Computed values

With HSE, we obtain for N on O's site next to N on O's site in monoclinic HfO2 (P21/c) (charge +3, spin 1/2, on the O site with 3 Hf at a mean 2.08 Å and the O site with 3 Hf at a mean 2.08 Å, about C1 symmetry, nucleus: O with 4 Hf at 2.14 to 2.26 Å, 2.98 Å from the atom with the most spin) a Fermi contact hyperfine coupling a$_{iso}$ of ¹⁷O of -2.82 MHz, an A$_{dip}$(¹⁷O) (A∥ = A$_{iso}$ + 2A_dip) of -2.14 MHz, a ¹⁷O quadrupole coupling constant of -0.54 MHz, an EFG asymmetry parameter η of 0.72, a Voronoi spin population of the atom of 0.013 electrons and a l = 1 component of the spin population in the atom's PAW sphere of 0.009 electrons.
With DD-PBE0 on HSE06 geometries, we obtain for As on Si's site next to F on O's site in alpha-quartz SiO2 (P3221) (charge -1, spin 1/2, about C1 symmetry, nucleus: O with 2 Si at 1.60 to 1.61 Å, 3.45 Å from the atom with the most spin) (remark: this charge is never the stable one) a Fermi contact hyperfine coupling a$_{iso}$ of ¹⁷O of -8.46 MHz, an A$_{dip}$(¹⁷O) (A∥ = A$_{iso}$ + 2A_dip) of -0.91 MHz, a ¹⁷O quadrupole coupling constant of -5.44 MHz and a Voronoi spin population of the atom of 0.018 electrons.
With PBEsol on HSE06 geometries, we obtain for W on In's site next to a vacancy of Zn in InGaZnO4 (P2/m) (Ga and Zn ordered in rows, charge +2, spin 1/2, on the In site with 6 O at a mean 2.19 Å, about C1 symmetry, nucleus: O with 2 Ga at 1.86 to 2.18 Å and 2 Zn at 2.01 to 2.02 Å, 2.55 Å from the atom with the most spin) (remark: not fully relaxed) a Fermi contact hyperfine coupling a$_{iso}$ of ¹⁷O of -5.74 MHz, an A$_{dip}$(¹⁷O) (A∥ = A$_{iso}$ + 2A_dip) of -18.0 MHz, a ¹⁷O quadrupole coupling constant of -2.54 MHz and a Voronoi spin population of the atom of 0.109 electrons.
Calculations on Cr on Zn's site in wurtzite ZnO (P63mc) (charge +2, spin 1, about C3v symmetry, nucleus: O with 1 Cr at 1.79 Å and 3 Zn at 2.11 Å, 1.79 Å from the atom with the most spin) with PBEsol on HSE06 geometries yield a Fermi contact hyperfine coupling a$_{iso}$ of ¹⁷O of 1.01 MHz, an A$_{dip}$(¹⁷O) (A∥ = A$_{iso}$ + 2A_dip) of 3.82 MHz, a ¹⁷O quadrupole coupling constant of -1.83 MHz and a Voronoi spin population of the atom of 0.042 electrons.
Calculations on an oxygen self-interstitial in MgO (charge -1, spin 1/2, about D3d symmetry, nucleus: O with 3 Mg at 1.85 Å and 1 O at 1.88 Å, part of the defect and with the most spin, mean of 2 alike) with r2SCAN on HSE06 geometries (remark: this charge is never the stable one; in a test radical the isotropic part was over 25% off the all-electron value) yield a Fermi contact hyperfine coupling a$_{iso}$ of ¹⁷O of -154 MHz and an A$_{dip}$(¹⁷O) (A∥ = A$_{iso}$ + 2A_dip) of -78.1 MHz.
Calculations on substitutional zinc on the aluminum site in alpha-Al$_{2}$O$_{3}$ (charge 0, spin 1/2, about C1 symmetry, nucleus: O with 4 Al at 1.86 to 1.99 Å, 2.65 Å from the atom with the most spin) with DD-PBE0 on HSE06 geometries yield a Fermi contact hyperfine coupling a$_{iso}$ of ¹⁷O of -5.75 MHz, an A$_{dip}$(¹⁷O) (A∥ = A$_{iso}$ + 2A_dip) of -7.31 MHz, a ¹⁷O quadrupole coupling constant of 1.69 MHz and a Voronoi spin population of the atom of 0.040 electrons.
Calculations on a vacancy of O next to a vacancy of Ti in anatase TiO2 (I41/amd) (charge -1, spin 1/2, about Cs symmetry, nucleus: O with 3 Ti at 1.94 to 1.98 Å, 2.65 Å from the atom with the most spin, mean of 2 alike) with DD-PBE0 on HSE06 geometries (remark: this charge is never the stable one) yield a Fermi contact hyperfine coupling a$_{iso}$ of ¹⁷O of -10.2 MHz, an A$_{dip}$(¹⁷O) (A∥ = A$_{iso}$ + 2A_dip) of -7.89 MHz, a ¹⁷O quadrupole coupling constant of -1.14 MHz and a Voronoi spin population of the atom of 0.046 electrons.
With PBEsol on HSE06 geometries, we obtain for substitutional chromium on the indium site in bixbyite In$_{2}$O$_{3}$ (Ia$\bar{3}$) (charge +1, spin 1, on the In site with 6 O at a mean 2.19 Å, about C2 symmetry, nucleus: O with 1 Cr at 1.91 Å and 3 In at 2.26 to 2.32 Å, 1.91 Å from the atom with the most spin, mean of 2 alike) a Fermi contact hyperfine coupling a$_{iso}$ of ¹⁷O of 1.48 MHz, an A$_{dip}$(¹⁷O) (A∥ = A$_{iso}$ + 2A_dip) of 3.71 MHz, a ¹⁷O quadrupole coupling constant of -3.73 MHz and a Voronoi spin population of the atom of -0.005 electrons.
Calculations on substitutional germanium on the hafnium site in monoclinic HfZrO$_{4}$ (Pc) (polar orthorhombic phase, Hf and Zr in alternate (001) planes, charge +1, spin 1/2, about C1 symmetry, nucleus: O with 2 Hf at 2.05 to 2.13 Å and 1 Zr at 2.17 Å, 4.99 Å from the atom with the most spin) with HSE yield a Fermi contact hyperfine coupling a$_{iso}$ of ¹⁷O of -2.87 MHz, an A$_{dip}$(¹⁷O) (A∥ = A$_{iso}$ + 2A_dip) of -2.92 MHz, a ¹⁷O quadrupole coupling constant of 1.16 MHz, an EFG asymmetry parameter η of 0.53, a Voronoi spin population of the atom of 0.016 electrons and a l = 1 component of the spin population in the atom's PAW sphere of 0.015 electrons.
Calculations on a missing oxygen atom neighboring the hydrogen interstitial in hafnon (HfSiO$_{4}$) (charge -2, spin 1/2, about C1 symmetry, nucleus: O with 1 Si at 1.72 Å and 2 Hf at 2.09 to 2.21 Å, 3.79 Å from the atom with the most spin) with HSE yield a Fermi contact hyperfine coupling a$_{iso}$ of ¹⁷O of -23.1 MHz, an A$_{dip}$(¹⁷O) (A∥ = A$_{iso}$ + 2A_dip) of -2.48 MHz, a Voronoi spin population of the atom of 0.019 electrons, a s-projected spin magnetization within the atom's PAW sphere of 0.003 electrons and a l = 1 component of the spin population in the atom's PAW sphere of 0.011 electrons.
Calculations on a missing silicon atom neighboring the oxygen interstitial in 4H-SiC (4H polytype, charge -1, spin 1/2, on the hexagonal site of Si, about Cs symmetry, nucleus: O with 2 C at 1.51 Å, part of the defect, 2.38 Å from the atom with the most spin) with HSE yield a Fermi contact hyperfine coupling a$_{iso}$ of ¹⁷O of -94.9 MHz, an A$_{dip}$(¹⁷O) (A∥ = A$_{iso}$ + 2A_dip) of -6.11 MHz, a ¹⁷O quadrupole coupling constant of -13.0 MHz, an EFG asymmetry parameter η of 0.84, a Voronoi spin population of the atom of 0.049 electrons and a s-projected spin magnetization within the atom's PAW sphere of 0.010 electrons.
With HSE, we obtain for substitutional arsenic on the oxygen site in monoclinic ZrO$_{2}$ (P2$_{1}$/c) (charge +2, spin 1/2, on the O site with 3 Zr at a mean 2.09 Å, about C1 symmetry, nucleus: O with 3 Zr at 2.10 to 2.23 Å and 1 As at 2.28 Å, 2.28 Å from the atom with the most spin) (remark: this charge is never the stable one) a Fermi contact hyperfine coupling a$_{iso}$ of ¹⁷O of -20.8 MHz, an A$_{dip}$(¹⁷O) (A∥ = A$_{iso}$ + 2A_dip) of -9.16 MHz, a Voronoi spin population of the atom of 0.058 electrons, a s-projected spin magnetization within the atom's PAW sphere of 0.003 electrons and a l = 1 component of the spin population in the atom's PAW sphere of 0.043 electrons.
Calculations on a vacancy of Si next to interstitial O in diamond cubic Si (Fd-3m) (charge +1, spin 1/2, about C2v symmetry, nucleus: O with 2 Si at 1.71 Å, part of the defect, 3.23 Å from the atom with the most spin) with DD-PBE0 on HSE06 geometries yield a Fermi contact hyperfine coupling a$_{iso}$ of ¹⁷O of -71.3 MHz, an A$_{dip}$(¹⁷O) (A∥ = A$_{iso}$ + 2A_dip) of -1.25 MHz, a ¹⁷O quadrupole coupling constant of -6.52 MHz and a Voronoi spin population of the atom of 0.057 electrons.
With r2SCAN on HSE06 geometries, we obtain for substitutional magnesium on the gallium site in beta-Ga$_{2}$O$_{3}$ (C2/m) (charge +1, spin 1, on the Ga site with 6 O at a mean 2.00 Å, about C1 symmetry, nucleus: O with 2 Ga at 1.92 to 2.09 Å and 1 Mg at 2.15 Å, with the most spin) (remark: in a test radical the isotropic part was over 25% off the all-electron value) a Fermi contact hyperfine coupling a$_{iso}$ of ¹⁷O of -45.5 MHz and an A$_{dip}$(¹⁷O) (A∥ = A$_{iso}$ + 2A_dip) of -55.5 MHz.